With r2SCAN with HSE06 band edges, we obtain for Ru on Ga's site in Ga3AlP4 (space group P-43m) (an ordered alloy) (remark: a charge may not be stable) a lowest stable charge of -2 e.
Calculations on In_{La} in hexagonal La₂O₃ (space group P-3m1, #164) with HSE06 hybrid DFT (remark: a further charge may be stable) yield a lowest stable charge of -2 e.
With r2SCAN with HSE06 band edges, we obtain for Rh_{Ga} in α-Ga₂O₃ (remark: a further charge may be stable) a lowest stable charge of 0.00 e.
Calculations on Crᵢ in cubic Al₈SbAs₇ (space group F-43m, #216) (ordered phase of the alloy) with DD-RSH-CAM (remark: a lower state may be missing; a further charge may be stable; this method missed its lab check) yield a lowest stable charge of 0.00 e.
Calculations on Crᵢ in antimonselite (Sb₂Se₃) with r2SCAN+rVV10 with HSE06 band edges (remark: a lower state may be missing; a charge may not be stable; a further charge may be stable) yield a lowest stable charge of -3 e.
With r2SCAN with HSE06 band edges, we obtain for Arᵢ in bixbyite Sc₂O₃ (remark: the carriers may be the host's own; a lower state may be missing; a further charge may be stable) a lowest stable charge of -1 e.
Calculations on Wᵢ in monoclinic ZrO₂ with r2SCAN with HSE06 band edges (remark: a lower state may be missing) yield a lowest stable charge of -2 e.
With HSE06 hybrid DFT, we obtain for Cr_{In} in tetragonal AlInP₂ (space group P-4m2, #115) (remark: a charge may not be stable; this method missed its lab check) a lowest stable charge of -2 e.
With DD-RSH-CAM, we obtain for Br_{N} in h-BN (space group P6₃/mmc, #194) (remark: a charge may not be stable) a lowest stable charge of -3 e.
Calculations on Ce_{Si} in alpha-Si₃N₄ (substitutional on Wyckoff letter c (multiplicity 6), nitrogen coordination number 4, mean neighbour distance 1.74 Å) with HSE06 hybrid DFT (remark: a further charge may be stable; not checked against measurements) yield a lowest stable charge of -2 e.
Calculations on Pt on Al's site in ScAl7N8 (space group Cm) (an ordered alloy, on the 2a site with 4 N neighbours at a mean 1.91 Å) with r2SCAN with HSE06 band edges yield a lowest stable charge of -3 e.
Calculations on interstitial Ni in 2H-MoTe2 (space group P63/mmc) with HSE06 hybrid DFT (remark: a lower state may be missing; a charge may not be stable; this method missed its lab check) yield a lowest stable charge of -1 e.
With r2SCAN+rVV10 with HSE06 band edges, we obtain for Rh_{Cd} in cubic CdTe a lowest stable charge of -1 e.